Compound	Space group	Functional	Result	experimental value
Zn₃TeS₂	No. 9	r2SCAN+rVV10	mass density 4.88 g/cm^3; ΔE vs. competing phases 40 meV atom⁻¹; cohesive energy 3.07 eV per atom	-
LaAsS	No. 99	r2SCAN+rVV10	mass density 5.71 g/cm^3; ΔE vs. competing phases 28 meV atom⁻¹; cohesive energy 5.36 eV per atom; Fermi-level density of states 0.12 per eV per atom	-
AgTe	No. 59	r2SCAN+D4	mass density 7.56 g/cm^3; Fermi-level density of states 0.385 per eV per atom	AgTe (empressite, Pnma): density 7.51 g/cm³ (natural massive mineral)
Al₂MgLiSbTe₃	No. 8	r2SCAN+rVV10	mass density 4.02 g/cm^3; ΔE vs. competing phases 31 meV atom⁻¹; cohesive energy 3.35 eV per atom	-